Compound & Symmetry & Case & Functional & Remark & Principal value of A(⁶⁹Ga) closest to zero [MHz] & Intermediate-magnitude principal value of the ⁶⁹Ga hyperfine tensor [MHz] & ⁶⁹Ga A-tensor eigenvalue of largest magnitude [MHz] \\
\hline
GaN (gallium nitride) & - & Ru$_{Ga}$ center, charge -1, spin 2, about Cs symmetry, nucleus: Ga with 4 N at 1.91 to 1.96 Å, 3.22 Å from the atom with the most spin, mean of 4 alike & hybrid DFT (HSE06) & the ground state is unsure; the isotropic part lacks core polarization & 11.0 & 12.6 & 14.4 \\
α-alumina & - & C$_{Al}$–Ga$_{Al}$ center, charge 0, spin 1/2, about C1 symmetry, nucleus: Ga with 6 O at 1.79 to 2.23 Å, part of the defect, 3.18 Å from the atom with the most spin & hybrid DFT (HSE06) & this charge is never the stable one; the isotropic part lacks core polarization & 58.9 & 59.4 & 68.6 \\
GaP (gallium phosphide) & - & Hf$_{Ga}$ center, charge -1, spin 1, about C3v symmetry, nucleus: Ga with 4 P at 2.34 to 2.37 Å, 3.88 Å from the atom with the most spin, mean of 3 alike & hybrid DFT (HSE06) & the isotropic part lacks core polarization & 110 & 110 & 115 \\
monoclinic gallium oxide & - & Mg$_{Ga}$–Zn$_{Ga}$ center, charge -1, spin 1/2, on the Ga site with 4 O at a mean 1.84 Å and the Ga site with 6 O at a mean 2.00 Å, about C1 symmetry, nucleus: Ga with 4 O at 1.83 to 1.86 Å, 3.3 Å from the atom with the most spin & hybrid DFT (HSE06) & the isotropic part lacks core polarization & -14.4 & -15.8 & -16.0 \\
rutile tin dioxide & - & Ga$_{Sn}$–V$_{O}$ center, charge +2, spin 1/2, about Cs symmetry, nucleus: Ga with 5 O at 1.84 to 2.19 Å, part of the defect, 2.19 Å from the atom with the most spin & hybrid DFT (HSE06) & the isotropic part lacks core polarization & -27.0 & -28.8 & -31.1 \\
GaAs (gallium arsenide) & - & As$_{Ga}$–Ga$_{As}$ center, charge -1, spin 1/2, about C3v symmetry, nucleus: Ga with 4 As at 2.45 to 2.46 Å, 9.32 Å from the atom with the most spin & hybrid DFT (HSE06) & this charge is never the stable one; rough, as it's sensitive to the k-mesh; the isotropic part lacks core polarization & 12.4 & 12.4 & 12.8 \\
InGaZnO$_{4}$ (IGZO) & P2/m, No. 10 & Li$_{Zn}$–F$_{i}$ center, Ga and Zn ordered in rows, charge +1, spin 3/2, about C1 symmetry, nucleus: Ga with 5 O at 1.85 to 2.07 Å, 4.31 Å from the atom with the most spin & hybrid DFT (HSE06) & the isotropic part lacks core polarization & -36.8 & -38.1 & -40.5 \\